Computed values

Q: What does BEEF-vdW on rescaled rev-vdW-DF2 geometries give for Ge in place of one Si atom 4.9 Å below the Ni/Si-terminated NiSi(111) surface (axes b < a < c) (remark: the same calculation in rev-vdW-DF2 missed its lab check on pure metals)?
A: The substitution energy (Ge taken from solid Ge, Si returned to solid Si) is 0.49 eV.

Q: What does r²SCAN+rVV10 give for the band of the bend of OH bonded to two Hf (mixed with the skeletal bend at OH bonded to two Hf; symmetric Hf-O stretch of OH bonded to two Hf; the 5th highest in wavenumber of 5 such; 2 modes per cell) at the reacting site before the step O-H* + O-HfCl3* → (O)2HfCl2* + HCl (earlier: HfCl4 binds at O-H and loses Cl as HCl) on hydroxylated monoclinic HfO2(-111), with 2.3 terminal OH and 2.3 bridging OH per nm² (1.3 nm² cell) (remark: not checked against measurements; less sure, as it couples to atoms that were held)?
A: The infrared intensity (per cell, field normal to the surface) is 23 km/mol.

Q: What does r²SCAN + T-matrix and Boltzmann transport give for Ni on Al's site in α-Al2O3 in R-3c (charge +1, no free-carrier scattering, 1e20 defects/cm³, averaged over directions) (remark: this method missed its lab check on dopants that give free carriers)?
A: The lattice thermal conductivity at 300 K (with only the defect's mass change) is 36.0 W/(m K).

Task: estimate the r²SCAN+rVV10 result for the reaction BH3(g) + H* → BH2* + H2(g) (exchange with a surface group; the two bonds swap partners) at a surface Si atom on H-covered Si(001)-2×1 (2.36 nm² surface cell) (remark: other bonds change too).
Answer: length of the new B-Si bond in the product 1.92 Å

Task: estimate the PW6B95-D3(BJ)//ωB97X-D3(BJ) result for MoO₂Br₂ + HCl → MoO(OH)Br₂Cl (addition, gas phase) (remark: not checked against measurements).
Answer: reaction enthalpy at 298 K 4.7 kJ/mol

Q: What does RPBE give for oxygen vacancy near the Al₂O₃/GaN(0001) interface (2.7 Å into the amorphous Al2O3 from interface 1, the Ga face, (0001), of GaN against Al2O3, total charge 0, reaction: the O vacancy + H2 → 2 H on its cations) (remark: one path at one site in one model; not checked against measurements)?
A: The reverse barrier is 1.85 eV.

Task: estimate the r²SCAN+rVV10//rev-vdW-DF2 result for the (0001) NbSi₂ surface in P6₄22, no. 181 (remark: not checked against measurements).
Answer: work function 4.2 eV
Measurements on NbSi2 (P6222) find a work function of 4.18 eV (298 K).

Task: estimate the r²SCAN result for cubic rocksalt (B1) GaN with magnesium and silicon substituting 16.7% and 16.7% of the cations, respectively (relaxed lattice parameters and positions (zero stress), one Ga₃₂Mg₈Si₈N₄₈ SQS, no configurational averaging) (remark: not checked against measurements).
Answer: lattice constant a 4.190 Å

Q: What does r²SCAN-D4/SMD//B3LYP-D4 give for Si–N bond cleavage in Si(NH₂)₃-N(CH₃)SiH₃ (a cluster model of SiCN) by HF₂⁻ in aqueous solution (3 additional explicit H₂O, etchant at 1 mol L⁻¹, associative reaction path) (remark: this method missed its lab check; probably overstates the barrier, as another protonated group would leave first; ωB97M-V's Si-N barriers are far below those from measured etch rates)?
A: The Gibbs energy barrier at 25 °C (largest rise from the reactants or any minimum reached first) is 57.7 kJ/mol and the log10 of the Eyring rate per bond in s⁻¹ (25 °C, 1 mol/L of etchant) is 2.7.

Task: estimate the r²SCAN result for a Ga atom (bonded to 5 O; 2.85 Å from the defect) at an O vacancy (charge +2; the missing O was bonded to 2 In and 2 Zn; nearest metals Zn at 2.2 Å, Zn at 2.4 Å, In at 2.5 Å, In at 2.7 Å and Ga at 2.9 Å) in amorphous In-Ga-Zn oxide (In:Ga:Zn = 2:1:1) (remark: such values missed their lab check; a learned potential made the glass; includes a lasting rearrangement of the glass; the sign means little, as η is near 1).
Answer: quadrupole coupling C_Q of ⁷¹Ga 10.0 MHz and field-gradient asymmetry η 0.97

Q: What does HSE06 + one-dimensional multiphonon theory give for Tc on Si's site in zinc-blende SiGe in F-43m (an ordered alloy, net spin 2 μB at charge +1 and 1 μB at charge 0) (remark: other routes probably dominate; such values missed their lab check badly, and real capture can be far faster)?
A: The direct multiphonon capture cross-section at 300 K (hole capture at charge 0) is 4.7e-20 cm², the direct multiphonon capture cross-section at 150 K (hole capture at charge 0) is 8.1e-20 cm², the direct multiphonon capture cross-section at 450 K (hole capture at charge 0) is 3.3e-20 cm², the direct multiphonon capture coefficient at 300 K (hole capture at charge 0) is 8e-13 cm³/s and the activation energy of the capture cross-section near 300 K (hole capture at charge 0) is -0.02 eV.

Q: What does PBE0-D3(BJ)//ωB97X-D3(BJ) give for MoOCl₃ + H₂O → Mo(OH)₂Cl₃ (addition, gas phase) (remark: not checked against measurements)?
A: The reaction enthalpy at 298 K is -1.4 kJ/mol.

Task: estimate the LDA on r²SCAN+rVV10 geometries result for an La_Hf–V_O pair at the 180° domain wall lying in the (010) plane of the polar o-phase (Pca2₁) of HfO₂ (tetragonal distortion in antiphase across a Pbca-like boundary, polar layers not offset, net charge +1, pair at nonpolar parent coordinates (0, 0, 0) and (0.25, -0.25, 0.25), O site of coordination number 3, 53 Å² of boundary per pair) (remark: not checked against measurements; the defect's form is only metastable; uncorrected for its images' field, which can attract the wall).
Answer: binding energy to the wall (positive if they attract) 0.065 eV and size of its energy difference between the two domains 0.000 eV

Task: estimate the rev-vdW-DF2 result for the reaction 5 TaF5(g) + 7/2 H2(g) + 6 NH3(g) → Ta5N6(s) + 25 HF(g) (remark: this method missed its lab check, putting depositions too far uphill).
Answer: electronic reaction energy 17.63 eV, reaction free energy with each gas at 1 bar (200 °C) 11.41 eV, reaction free energy with each gas at 1 bar (300 °C) 10.17 eV and reaction free energy with each gas at 1 bar (400 °C) 8.91 eV

Task: estimate the r²SCAN result for the Al-terminated θ-CuAl2(110) / 4 atomic planes of rock-salt TiN(001) / Al-terminated θ-CuAl2(110) junction (bottom-to-top order, 5:12:5 commensurate interface supercell (surface cells per layer), max. strain 2.8%, layer-to-layer twist of close-packed rows 16°, then 16°) (remark: this method missed its lab check; an idealized interface; a lower structure may exist).
Answer: work of adhesion (between the TiN and the upper CuAl2) 1.18 J/m²

Q: What does transition-state theory on rev-vdW-DF2//r²SCAN+rVV10 give for the reaction Mo(cht)(CO)3 → Mo(cht)(CO)2* + CO* (Mo(cht)(CO)3 = tricarbonyl(cycloheptatriene)molybdenum) at a full inhibitor layer of butylphosphonic acid (bound by BuPO3H2 → PC4H10O3* + ½ H2; 5.9 per nm²) on Mo(110) (clean surface) (10 Pa gas pressure, 1.54 nm² cell) (remark: not checked against measurements; a structure isn't fully relaxed; a surface atom is drawn up, over an unknown barrier; from a constrained structure, not a true saddle; the final products' energy is unknown; with estimated vibrations)?
A: The log10 of the net rate per site in s⁻¹, ignoring competing reactions (150 °C) is -70.2, the log10 of the net rate per site in s⁻¹, ignoring competing reactions (250 °C) is -57.6 and the log10 of the net rate per site in s⁻¹, ignoring competing reactions (350 °C) is -49.0.

Q: What does RPBE//r²SCAN+rVV10 give for the reaction NH3(g) + CH3* → NH2* + CH4(g) (exchange with a surface group; the molecule's H atom bonds to the surface group's C atom, and the rest of the molecule stays on the surface) at a surface B atom next to Ga on H-precovered GaN(0001), reaction site excepted (θ(H) = 3/4, H adsorbed on a neighbouring Ga atom, in-plane cell area 1.05 nm²) (remark: not checked against measurements)?
A: The activation barrier (from the adsorbed state) is 1.85 eV, the transition-state energy (relative to the separated reactants) is 0.73 eV and the reverse barrier (from the adsorbed products) is 1.63 eV.

Task: estimate the r²SCAN+rVV10 result for SiH2(NEt2)2 adsorbed on bare C54-TiSi2(001) (coverage 0.64 per nm², intact) (remark: partly dissociated, with a bond stretched by over 18%; the thin slab distorts; the surface is metastable, as it has a lower form).
Answer: deformation energy of the surface 0.56 eV, deformation energy of the adsorbate 4.95 eV, interaction energy of the deformed adsorbate and surface -7.23 eV and nonlocal dispersion term of the adsorption energy -0.86 eV

Task: estimate the HSE06 result for GaPtLu in Pnma, no. 62 (r²SCAN meta-GGA geometry, axes labelled c, a, b from longest to shortest).
Answer: product ρλ of resistivity and mean free path (constant mean free path, along a) 11.1 ×10⁻¹⁶ Ω m², product ρλ of resistivity and mean free path (constant mean free path, along b) 14.0 ×10⁻¹⁶ Ω m², product ρλ of resistivity and mean free path (constant mean free path, along c) 22.9 ×10⁻¹⁶ Ω m² and product ρλ of resistivity and mean free path (constant mean free path, from the conductivity's mean over directions) 14.6 ×10⁻¹⁶ Ω m²

Task: estimate the r²SCAN result for an In atom (bonded to 6 O; 3.94 Å from the defect) at an O vacancy (charge 0; the missing O was bonded to 4 In; nearest metals In at 1.8 Å, In at 2.0 Å, In at 2.6 Å, In at 3.0 Å and In at 3.7 Å) in In₂O₃ (amorphous) (remark: not checked against measurements; a learned potential made the glass; it may ionize in a larger cell; with the core hole its sign may differ).
Answer: initial-state In 1s binding-energy shift (relative to its element's mean in the defect-free film) 0.13 eV and initial-state In 1s binding-energy shift (relative to the same atom without the defect) 0.11 eV

Q: What does one-shot HSE06 on r²SCAN+rVV10 orbitals and geometries give for a freestanding (112̄0)-oriented film of wurtzite ZnO (P63mc, 10 cation layers thick) (1 substitutional (NH)_O per 29 Å² of each surface) (remark: not checked against measurements)?
A: The surface energy (mean of both faces, relative to the crystal and free NH3 and H2O at 0 K) is 1.2 J/m2, the energy relative to the bulk wurtzite (P63mc) phase and free NH3 and H2O at 0 K is 222.5 meV per cation and the energy change from the bare film (per O replaced by NH, taking up NH3 and giving off H2O, negative if favorable) is 0.337 eV.

Task: estimate the HSE06 ΔSCF on r²SCAN geometries result for the nearest metal to an H on metal at interstitial H (charge -1) in amorphous InGaZnO4 (cooled at 3 K/ps) (remark: not checked against measurements; a learned potential made the glass; most sites include a lasting rearrangement of the glass; most sites probably have a lower form).
Answer: scatter (1σ) of the core-level In 3d binding-energy shift (over 7 sites where that is In) 0.33 eV and scatter (1σ) of the core-level Zn 2p binding-energy shift (over 15 sites where that is Zn) 0.22 eV

Q: What does r²SCAN on HSE06 geometries give for C on the O site next to Ga on the Si site (C_{O}–Ga_{Si}) in alpha-quartz SiO₂ (charge 0, spin 1/2, about C1 symmetry, nucleus: O with 1 Si at 1.60 Å and 1 Ga at 1.77 Å, 3.08 Å from the atom with the most spin)?
A: The quadrupole coupling eQVzz/h of ¹⁷O is -4.38 MHz and the net spin on the atom (in its Voronoi cell) is 0.009 electrons.

Task: estimate the ωB97M-V//r²SCAN+rVV10 result for the reaction As2(g) → As2* (adsorption of a growth species) on AlAs(110) surface without adsorbates (1.36 nm² surface cell) (remark: not checked against measurements).
Answer: adsorption energy (negative if bound) -1.11 eV

Task: estimate the HSE06-D3//r²SCAN+rVV10 result for pyridine adsorbed on β-Si3N4(0001) with 6.0 OH and 6.0 NH per nm² (intact molecule, surface coverage 0.67 nm^-2) (remark: not checked against measurements; the surface is metastable, as it has a lower form).
Answer: adsorption energy (negative if bound) -0.83 eV

Task: estimate the scalar-relativistic r²SCAN result for an isolated neutral N–Ru atom pair (lowest of the calculated electronic states).
Answer: energy of the next electron configuration found above the lowest (0.15 Å apart) 0.32 eV, energy of the next electron configuration found above the lowest (0.2 Å apart) 0.38 eV, energy of the next electron configuration found above the lowest (0.25 Å apart) 0.46 eV, energy of the next electron configuration found above the lowest (0.3 Å apart) 0.32 eV, energy of the next electron configuration found above the lowest (0.35 Å apart) 0.08 eV and energy of the next electron configuration found above the lowest (0.4 Å apart) 0.19 eV

Task: estimate the PBEsol result for Sb substituting for Si at the Σ11 (113)[1-10] symmetric tilt grain boundary in fluorite CoSi2 (one solute atom per 0.94 nm²) (remark: not checked against measurements; the fracture surfaces are metastable).
Answer: Rice-Wang change in the work of separation per solute atom (negative if embrittling) (solute at its most stable site on either fracture surface) -2.02 eV

Q: What does harmonic transition-state theory on rev-vdW-DF2 give for COOH* → CO* + OH* on Si-terminated TaSi₂(101̄2) (remark: this method missed its lab check on barriers; the surface itself rearranges)?
A: The log10 of the forward rate constant in s⁻¹ (200 °C) is 3.9, the log10 of the forward rate constant in s⁻¹ (300 °C) is 5.4, the log10 of the forward rate constant in s⁻¹ (400 °C) is 6.5 and the log10 of the backward rate constant in s⁻¹ (300 °C, per site at unit coverages) is -3.9.

Q: What does r²SCAN+rVV10 give for a MoS₂ monolayer on a polar CuInP₂Se₆ monolayer (2×2 MoS₂ on the Cu-free side of a 1×1 polar layer, the latter strained to match with its dipole pointing away from the interface) (remark: not checked against measurements)?
A: The interlayer binding energy is 16.43 meV/Å², the interlayer spacing between the facing atomic planes is 3.400 Å, the electrostatic potential step (vacuum above minus below) is -0.454 V and the electron transfer from the polar layer to MoS2 is 2.69 ×10¹² cm⁻².

Task: estimate the r²SCAN result for Si on a lattice site next to H in an interstitial position (Si_{C}–Hᵢ) in C in Fd3̄m, no. 227 (charge -1, C3v symmetry, local vibrational mode: the highest of 2, mainly a stretch of Si-H).
Answer: harmonic wavenumber 2756 cm-1 and harmonic wavenumber (D in place of the defect's H) 1976 cm-1

Q: What does scalar-relativistic r²SCAN give for an isolated pair of neutral Br and In atoms (lowest electronic state found)?
A: The energy of the next electron configuration found above the lowest (0.3 Å apart) is 0.43 eV, the energy of the next electron configuration found above the lowest (0.4 Å apart) is 0.34 eV, the energy of the next electron configuration found above the lowest (0.5 Å apart) is 0.32 eV, the energy of the next electron configuration found above the lowest (0.6 Å apart) is 0.26 eV, the energy of the next electron configuration found above the lowest (0.7 Å apart) is 0.06 eV and the energy of the next electron configuration found above the lowest (0.8 Å apart) is 0.52 eV.

Q: What does ωB97X-D3(BJ) give for gaseous Si(allyl)Cl3⁻ (doublet, anion of: (allyl)trichlorosilane)?
A: The Hirshfeld charge on the Si atom is 0.17 e, the Hirshfeld charge on the allyl ligand is -0.26 e, the least positive Hirshfeld charge on one Cl atom is -0.34 e, the most positive Hirshfeld charge on one Cl atom is -0.24 e, the Hirshfeld spin population on the Si atom is 0.55 and the Hirshfeld spin population on the allyl ligand is 0.05.